Simulation summary

Mn2.5Zr2.5Si3 in P63/mcm, random alloy by r²SCAN -> formation enthalpy -0.5 eV per atom
MgZnSe2 in P3m1, Mg vacancy by HSE06 -> double acceptor level (1-/2-) above E$_v$ 1.19 eV, double acceptor level (1-/2-) below E$_c$ 1.59 eV
hexagonal Mo1 Se4 W1 in P$\bar{6}$m2, $\mathrm{N_{Se}}$ defect, Wyckoff site 2h, x = 1/3, y = 2/3, z = 0.13, optimal growth conditions for forming this defect by r²SCAN+rVV10 with HSE06 band edges -> defect formation energy of the 0 charge state for E$_F$ at the valence band edge 1.41 eV, defect formation energy of the -1 charge state for E$_F$ at the valence band edge 1.84 eV
monoclinic Ga1 O4 V1 in C2/m, $\mathrm{Ga_{i}}$ defect, growth conditions giving the lowest defect formation energy by r²SCAN with HSE06 band edges -> defect formation energy E^f for a mid-gap Fermi level 1.42 eV
ZnPdF6 in R-3, Pd on Zn's site by r²SCAN with HSE06 band edges (remark: further charges may be stable) -> number of unpaired electrons in the +2 charge state 0.00, number of unpaired electrons in the +1 charge state 1, number of unpaired electrons in the 0 charge state 2
cubic In1 O1 Y3 (110) in Pm$\bar{3}$m, terminated by 2 Y, with YInO beneath by r²SCAN -> work function φ 2.9 eV
tetragonal Cd1 Cu1 F4 (112) in I4/mcm, F-terminated, with 2 F beneath, from the bulk band edges by HSE06 -> E$_{vac}$ − E$_{CBM}$ 3.9 eV
triclinic Ba4 N4 Ti1 in P$\bar{1}$, $\mathrm{S_{N}}$ defect, 2i site at (0.08, 0.64, 0.14) by r²SCAN with HSE06 band edges -> donor level (1+/0) above E$_v$ 1.28 eV, donor level (1+/0) below E$_c$ 0.39 eV